Simulation summary

Crystal, Symmetry, System, Method, Remark, Formation energy [eV]
tetragonal Al6TiSc, No. 123, "neutral Al vacancy (VAl) (next to 8 Al, 2 Sc and 2 Ti), vs. pure elements, 32 atoms/cell", r2SCAN, -, 1.33
Mo2WTa2S10, -, "neutral W antisite on the Ta site (WTa) (site 1 of 2) in a sheet, vs. pure elements, 30 atoms/cell", mBEEF, doubtful: it includes the strain energy of another functional's geometry, 0.83
trigonal In3NiPt2La3, No. 157, "neutral Pt vacancy (VPt), vs. pure elements, 27 atoms/cell", r2SCAN, -, 2.39
tetragonal CoTa4P, No. 97, "neutral P vacancy (VP), vs. pure elements, 24 atoms/cell", r2SCAN, -, 5.74
TaRh2Ni, P4/mmm, "neutral Ni vacancy, 32-atom cell, from the pure elements", optPBE-vdW, doubtful: it includes the strain energy of another functional's geometry, 2.03
hexagonal Pd12FeTi3, No. 187, "neutral Fe antisite on the Ti site (FeTi) (site 2 of 2), vs. pure elements, 48 atoms/cell", PET-OMat-S (machine-learned potential), -, 2.21
B33 PtHf, -, "neutral Pt antisite on the Hf site (PtHf), hafnium-rich, 24 atoms/cell", r2SCAN, -, 4.36
Ag2CdP2S6, -, "neutral P-on-Ag antisite in a sheet, 33-atom cell, from the pure elements", HSE06, -, 2.73
trigonal Al4Ga2As3Sb3, No. 156, "neutral As vacancy (VAs) (next to 4 Al), vs. pure elements, 48 atoms/cell", r2SCAN+D4, -, 4.12
rhombohedral TiNb2Hf2C5, No. 160, "neutral Hf vacancy (VHf) (site 2 of 2), vs. pure elements, 40 atoms/cell", HSE06, doubtful: it includes the strain energy of another functional's geometry, 7.13
Mg15Si, P-6m2, "neutral Mg vacancy (site 2 of 5), 48-atom cell, Si-rich", PBEsol, -, 0.81
trigonal Sn2In4Au3, No. 164, "neutral Au antisite on the Sn site (AuSn), vs. pure elements, 36 atoms/cell", PBEsol, -, 0.19
Sc2Hf2Zr, R-3m, "neutral Hf interstitial, 35-atom cell, from the pure elements", PBEsol, doubtful: a label or description may not fit the structure that was computed, 2.55
orthorhombic GaTa5B2, No. 69, "neutral Ga vacancy (VGa), vs. pure elements, 32 atoms/cell", PBEsol, -, 4.09
orthorhombic CuAu3Ba2, No. 69, "neutral Au vacancy (VAu) (site 2 of 2), vs. pure elements, 36 atoms/cell", r2SCAN, -, 1.33
rhombohedral potassium iododichloride (KICl2), No. 166, "neutral native I interstitial (I_i), vs. pure elements, 28 atoms/cell", PET-OMat-S+D3(BJ) (machine-learned potential), -, 0.05
tetragonal Al4Au3PtLa2, No. 115, "neutral Au antisite on the La site (AuLa), vs. pure elements, 30 atoms/cell", HSE06, doubtful: it includes the strain energy of another functional's geometry, 3.51
trigonal Cr2ZrBa3O9, No. 164, "neutral Ba vacancy (VBa) (site 1 of 2), vs. pure elements, 30 atoms/cell", PBEsol, -, 6.73
orthorhombic Zn2Mg2CsAs3, No. 47, "neutral Mg vacancy (VMg), vs. pure elements, 32 atoms/cell", PBEsol, -, 2.65
tetragonal In2CoSc3, No. 123, "neutral native Co interstitial (Co_i), vs. pure elements, 24 atoms/cell", HSE06, doubtful: it includes the strain energy of another functional's geometry, 1.96
rhombohedral In2CdGeO6, No. 146, "neutral interstitial H atom (H_i), vs. pure elements, 40 atoms/cell", r2SCAN, -, 0.91
monoclinic Ga5InAsSb5, No. 3, "neutral Ga vacancy (VGa) (site 1 of 3), vs. pure elements, 24 atoms/cell", r2SCAN+D4, "doubtful: the k-mesh, or the interpolation on it, may be too coarse", 2.19
ZrNbO4, C2/m, "neutral Zr vacancy, 36-atom cell, from the pure elements", r2SCAN, -, 3.61
monoclinic Zr2Hf3N5, No. 8, "neutral Zr vacancy (VZr) (site 1 of 2), vs. pure elements, 30 atoms/cell", r2SCAN, -, 3.16
Hf3PtS8, -, "neutral S vacancy (site 4 of 4) in a sheet, 36-atom cell, from the pure elements", HSE06, doubtful: it includes the strain energy of another functional's geometry, 1.76
In5Al3As4Sb4, R3m, "neutral Al-on-In antisite (site 3 of 5), 64-atom cell, from the pure elements", SCAN+rVV10, doubtful: it includes the strain energy of another functional's geometry, -0.18
Ac2O3, P-3m1, "neutral O vacancy (4-fold site), 30-atom cell, Ac-rich", r2SCAN+D3(BJ), doubtful: it includes the strain energy of another functional's geometry, 0.88
rhombohedral AgRh3Ba8, No. 166, "neutral Ba vacancy (VBa) (next to 1 Ag and 2 Rh), vs. pure elements, 24 atoms/cell", PET-OMat-S (machine-learned potential), -, 1.23
orthorhombic Pt2Y7Se2, No. 44, "neutral Y vacancy (VY) (next to 2 Pt and 2 Se), vs. pure elements, 33 atoms/cell", PBEsol, -, 2.66
Ti5Mo3, Pmm2, "neutral B interstitial, 32-atom cell, Mo-rich", vdW-DF3-opt1, doubtful: it includes the strain energy of another functional's geometry, -0.30
monoclinic Bi3SbSTe5, No. 8, "neutral Te vacancy (VTe) (site 3 of 5), vs. pure elements, 30 atoms/cell", HSE06+D3(BJ), doubtful: it includes the strain energy of another functional's geometry, 2.33
monoclinic calcium pyroselenite (CaSe2O5), No. 15, "neutral interstitial Cu atom (Cu_i), vs. pure elements, 32 atoms/cell", HSE06, -, 1.61